Computed values

Crystal, Case, Method, Remark, Ga-69 isotropic HFCC [MHz], ⁶⁹Ga principal hyperfine coupling (smallest in magnitude) [MHz], Gallium-69 principal hyperfine parameter A of intermediate magnitude [MHz], Largest-magnitude ⁶⁹Ga A-tensor principal component [MHz]
amorphous ternary oxide containing indium and gallium in a mole ratio of 2 to 1, "Ga atom (neighbours O at 1.85, 1.90, 1.93, 1.94 and 2.02 Å; nearest metal In at 3.02 Å; 2.66 Å from the defect) at interstitial H (charge 0; as H on metal; nearest metals In at 2.1 Å, Ga at 2.7 Å, In at 2.8 Å, In at 3.2 Å and Ga at 3.2 Å)", LAK on r2SCAN geometries, a learned potential made the glass; the structure isn't a minimum in HSE06; the isotropic part lacks core polarization; this form is never the stable one in HSE06, -45.1, -43.4, -44.7, -47.3
amorphous ternary oxide containing gallium and zinc in a mole ratio of 2 to 1, "Ga atom (neighbours O at 1.86, 1.87, 1.91 and 2.11 Å; nearest metal Ga at 2.65 Å; 4.86 Å from the defect) at an O vacancy holding one H (charge 0; as H on metal; the missing O was bonded to 2 Ga and 2 Zn; nearest metals Zn at 1.7 Å, Ga at 2.1 Å, Zn at 2.4 Å, Ga at 2.5 Å and Ga at 3.5 Å)", DFT-r2SCAN, not checked against measurements; a learned potential made the glass; this method's Ga and In couplings were 30 to 70% too small in two measured radicals; the isotropic part lacks core polarization; this form is never the stable one in HSE06, 848, 818, 827, 900
non-crystalline In–Ga–Zn oxide with [In]:[Ga]:[Zn] = 1:2:1, "Ga atom (neighbours O at 1.82, 1.87 and 1.89 Å; H at 1.58 Å; nearest metal Zn at 2.86 Å; 1.58 Å from the defect) at an O vacancy holding one H (charge 0; as H on metal; the missing O was bonded to 2 Ga and 1 Zn; nearest metals Ga at 1.6 Å, Zn at 2.1 Å, Ga at 2.3 Å, Ga at 3.1 Å and Zn at 3.1 Å)", HSE06 on r2SCAN geometries, not checked against measurements; a learned potential made the glass; this method's Ga and In couplings were 30 to 70% too small in two measured radicals; the isotropic part lacks core polarization; this form is never the stable one in HSE06, 49.4, 43.7, 44.2, 60.4
amorphous In-Ga-Zn oxide (In:Ga:Zn = 1:3:2), "Ga atom (neighbours O at 1.84, 1.90, 1.99, 2.05 and 2.32 Å; H at 1.95 Å; nearest metal Zn at 2.74 Å; 1.95 Å from the defect) at interstitial H (charge 0; as H on metal; nearest metals Zn at 1.8 Å, Ga at 1.9 Å, Ga at 2.8 Å, Ga at 2.8 Å and Zn at 3.1 Å)", HSE06 on r2SCAN geometries, a learned potential made the glass; this method's Ga and In couplings were 30 to 70% too small in two measured radicals; the isotropic part lacks core polarization; this form is never the stable one in HSE06, -238, -216, -247, -252
non-crystalline In–Ga–Zn oxide with [In]:[Ga]:[Zn] = 3:1:1, "Ga atom (neighbours O at 1.80, 1.85 and 1.85 Å; nearest metal In at 3.02 Å; 1.98 Å from the defect) at an O vacancy (charge +1; the missing O was bonded to 3 In and 1 Ga; nearest metals In at 1.9 Å, Ga at 2.0 Å, In at 2.7 Å, In at 2.7 Å and In at 3.6 Å)", HSE06 on r2SCAN geometries, not checked against measurements; a learned potential made the glass; this method's Ga and In couplings were 30 to 70% too small in two measured radicals; the isotropic part lacks core polarization; this form is never the stable one in HSE06, 431, 394, 399, 502
amorphous Ga2O3, "Ga atom (neighbours O at 1.85, 1.86, 1.88 and 1.90 Å; nearest metal Ga at 2.85 Å; 1.86 Å from the defect) at an O vacancy (charge +1; the missing O was bonded to 3 Ga; nearest metals Ga at 1.7 Å, Ga at 1.9 Å, Ga at 2.0 Å, Ga at 3.1 Å and Ga at 3.4 Å)", HSE06 on r2SCAN geometries, not checked against measurements; a learned potential made the glass; this method's Ga and In couplings were 30 to 70% too small in two measured radicals; the isotropic part lacks core polarization; this form is never the stable one in HSE06, 238, 226, 227, 260
amorphous ternary oxide containing indium and gallium in a mole ratio of 1 to 5, "Ga atom (neighbours O at 1.80, 1.83, 1.88 and 1.89 Å; nearest metal Ga at 3.05 Å; 4.66 Å from the defect) at an O vacancy (charge +1; the missing O was bonded to 3 Ga; nearest metals Ga at 1.8 Å, Ga at 1.8 Å, Ga at 2.1 Å, Ga at 3.6 Å and Ga at 3.7 Å)", HSE06 on r2SCAN geometries, not checked against measurements; a learned potential made the glass; this method's Ga and In couplings were 30 to 70% too small in two measured radicals; the isotropic part lacks core polarization; this form is never the stable one in HSE06, 79.2, 76.8, 77.3, 83.3
non-crystalline In–Ga–Zn oxide with [In]:[Ga]:[Zn] = 2:1:2, "Ga atom (neighbours O at 1.80, 1.83 and 1.84 Å; nearest metal Zn at 3.08 Å; 1.89 Å from the defect) at an O vacancy (charge +1; the missing O was bonded to 2 Ga and 1 Zn; nearest metals Ga at 1.6 Å, Ga at 1.9 Å, Zn at 2.1 Å, Zn at 3.0 Å and In at 3.2 Å)", LAK on r2SCAN geometries, not checked against measurements; a learned potential made the glass; the isotropic part lacks core polarization; this form is never the stable one in HSE06, 287, 252, 255, 353
amorphous ternary oxide containing indium and gallium in a mole ratio of 1 to 2, "Ga atom (neighbours O at 1.82, 1.86 and 1.95 Å; H at 1.58 Å; nearest metal Ga at 2.91 Å; 1.58 Å from the defect) at an O vacancy holding one H (charge 0; as H on metal; the missing O was bonded to 2 Ga; nearest metals Ga at 1.6 Å, Ga at 1.9 Å, Ga at 2.6 Å, In at 3.2 Å and Ga at 3.5 Å)", HSE06 on r2SCAN geometries, not checked against measurements; a learned potential made the glass; it may ionize in a larger cell; this method's Ga and In couplings were 30 to 70% too small in two measured radicals; the isotropic part lacks core polarization; this form is never the stable one in HSE06, -154, -128, -164, -169
non-crystalline In–Ga–Zn oxide with [In]:[Ga]:[Zn] = 1:4:1, "Ga atom (neighbours O at 1.79, 1.88 and 1.92 Å; nearest metal In at 3.12 Å; 1.79 Å from the defect) with the most spin in its sphere at an O vacancy (charge +1; the missing O was bonded to 1 In and 2 Ga; nearest metals In at 1.4 Å, Ga at 1.8 Å, Ga at 3.2 Å, Ga at 3.3 Å and Ga at 3.4 Å)", LAK on r2SCAN geometries, not checked against measurements; a learned potential made the glass; the isotropic part lacks core polarization; this form is never the stable one in HSE06, 1100, 1040, 1043, 1216
amorphous ternary oxide containing indium and gallium in a mole ratio of 1 to 1, "Ga atom (neighbours O at 1.85, 1.85, 1.93 and 1.96 Å; nearest metal In at 3.05 Å; 1.97 Å from the defect) at an O vacancy holding one H (charge 0; as H on metal; the missing O was bonded to 1 In and 2 Ga; nearest metals In at 1.6 Å, Ga at 2.0 Å, Ga at 2.7 Å, Ga at 3.5 Å and In at 3.7 Å)", LAK on r2SCAN geometries, not checked against measurements; a learned potential made the glass; the isotropic part lacks core polarization; this form is never the stable one in HSE06, 78.0, 58.0, 61.0, 115
amorphous ternary oxide containing gallium and zinc in a mole ratio of 5 to 1, "Ga atom (neighbours O at 1.88, 1.92, 1.92, 1.99 and 2.00 Å; nearest metal Ga at 2.72 Å; 3.74 Å from the defect) at an O vacancy (charge +1; the missing O was bonded to 2 Ga and 1 Zn; nearest metals Ga at 1.9 Å, Ga at 2.0 Å, Zn at 2.5 Å, Ga at 3.0 Å and Ga at 3.2 Å)", LAK on r2SCAN geometries, not checked against measurements; a learned potential made the glass; the isotropic part lacks core polarization; this form is never the stable one in HSE06, 29.8, 28.6, 29.0, 31.9
a-InGaZnO4, "Ga atom (neighbours O at 1.84, 1.84 and 1.85 Å; nearest metal Ga at 2.98 Å; 1.76 Å from the defect) with the most spin in its sphere at an O vacancy (charge +1; the missing O was bonded to 2 Ga and 1 Zn; nearest metals Ga at 1.8 Å, Ga at 1.8 Å, Zn at 2.4 Å, Ga at 3.9 Å and In at 3.9 Å)", LAK on r2SCAN geometries, not checked against measurements; a learned potential made the glass; the isotropic part lacks core polarization; this form is never the stable one in HSE06, 826, 767, 773, 937
amorphous Ga-Zn oxide (Ga:Zn = 1:2), "Ga atom (neighbours O at 1.84, 1.85 and 1.89 Å; nearest metal Zn at 2.61 Å; 1.78 Å from the defect) with the most spin in its sphere at an O vacancy (charge +1; the missing O was bonded to 1 Ga and 2 Zn; nearest metals Zn at 1.6 Å, Ga at 1.8 Å, Zn at 2.4 Å, Ga at 3.2 Å and Zn at 3.4 Å)", DFT-r2SCAN, not checked against measurements; a learned potential made the glass; this method's Ga and In couplings were 30 to 70% too small in two measured radicals; the isotropic part lacks core polarization; this form is never the stable one in HSE06, 1314, 1250, 1255, 1438
non-crystalline In–Ga–Zn oxide with [In]:[Ga]:[Zn] = 1:3:6, "Ga atom (neighbours O at 1.83, 1.84 and 1.88 Å; nearest metal Zn at 2.92 Å; 1.84 Å from the defect) with the most spin in its sphere at an O vacancy (charge +1; the missing O was bonded to 1 In, 1 Ga and 2 Zn; nearest metals Ga at 1.8 Å, In at 2.0 Å, Zn at 2.1 Å, Zn at 2.1 Å and Zn at 3.5 Å)", HSE06 on r2SCAN geometries, not checked against measurements; a learned potential made the glass; this method's Ga and In couplings were 30 to 70% too small in two measured radicals; the isotropic part lacks core polarization; this form is never the stable one in HSE06, 1861, 1794, 1795, 1994
amorphous Ga-Zn oxide (Ga:Zn = 1:1), "Ga atom (neighbours O at 1.81, 1.81, 1.85 and 1.86 Å; nearest metal Zn at 2.86 Å; 4.75 Å from the defect) at an O vacancy (charge +1; the missing O was bonded to 1 Ga and 2 Zn; nearest metals Ga at 1.8 Å, Zn at 2.1 Å, Zn at 2.2 Å, Ga at 2.9 Å and Ga at 3.3 Å)", HSE06 on r2SCAN geometries, not checked against measurements; a learned potential made the glass; this method's Ga and In couplings were 30 to 70% too small in two measured radicals; the isotropic part lacks core polarization; this form is never the stable one in HSE06, 99.0, 93.0, 94.0, 111
amorphous ternary oxide containing gallium and zinc in a mole ratio of 1 to 5, "Ga atom (neighbours O at 1.85, 1.85 and 1.89 Å; nearest metal Zn at 2.61 Å; 2.51 Å from the defect) with the most spin in its sphere at an O vacancy holding one H (charge 0; as H on metal; the missing O was bonded to 2 Ga and 1 Zn; nearest metals Ga at 1.9 Å, Ga at 2.0 Å, Ga at 2.5 Å, Zn at 2.5 Å and Zn at 3.1 Å)", DFT-r2SCAN, not checked against measurements; a learned potential made the glass; this method's Ga and In couplings were 30 to 70% too small in two measured radicals; the isotropic part lacks core polarization; this form is never the stable one in HSE06, 1747, 1677, 1680, 1885
non-crystalline In–Ga–Zn oxide with [In]:[Ga]:[Zn] = 2:1:1, "Ga atom (neighbours O at 1.87, 1.89, 1.90 and 1.92 Å; nearest metal In at 3.06 Å; 1.97 Å from the defect) at an O vacancy (charge +1; the missing O was bonded to 1 In, 1 Ga and 1 Zn; nearest metals Zn at 1.7 Å, Ga at 2.0 Å, In at 2.2 Å, Ga at 2.8 Å and Zn at 3.5 Å)", DFT-r2SCAN, not checked against measurements; a learned potential made the glass; it may ionize in a larger cell; this method's Ga and In couplings were 30 to 70% too small in two measured radicals; the isotropic part lacks core polarization; this form is never the stable one in HSE06, 93.0, 84.0, 86.0, 110
non-crystalline In–Ga–Zn oxide with [In]:[Ga]:[Zn] = 5:1:6, "Ga atom (neighbours O at 1.85, 1.86 and 1.91 Å; H at 1.58 Å; nearest metal In at 2.99 Å; 1.58 Å from the defect) at an O vacancy holding two H (charge +1; as one H on metal and a hydroxyl; the missing O was bonded to 2 In and 1 Ga; nearest metals Ga at 1.9 Å, In at 2.4 Å, In at 2.5 Å, Zn at 3.2 Å and Zn at 3.7 Å)", HSE06 on r2SCAN geometries, not checked against measurements; a learned potential made the glass; this method's Ga and In couplings were 30 to 70% too small in two measured radicals; the isotropic part lacks core polarization; this form is never the stable one in HSE06, 221, 211, 212, 240
non-crystalline In–Ga–Zn oxide with [In]:[Ga]:[Zn] = 1:1:4, "Ga atom (neighbours O at 1.85, 1.86 and 1.87 Å; nearest metal Zn at 2.90 Å; 1.76 Å from the defect) with the most spin in its sphere at an O vacancy holding one H (charge 0; as H on metal; the missing O was bonded to 1 Ga and 2 Zn; nearest metals Ga at 1.8 Å, Zn at 1.9 Å, Zn at 2.1 Å, Zn at 3.2 Å and Zn at 3.2 Å)", LAK on r2SCAN geometries, not checked against measurements; a learned potential made the glass; the isotropic part lacks core polarization; this form is never the stable one in HSE06, 2006, 1929, 1931, 2159